Simulation summary

crystal	symmetry	method	formation energy per atom [eV/atom]
rhombohedral LiAlSn₂O₆	R3, #146	RPA@r2SCAN	-2.3